ordered P2Se0.75S0.25 (Cm) by vdW-DF3-opt2 => E_mix (ref. P2Se and P2S, both P21/m) 0.051 meV atom⁻¹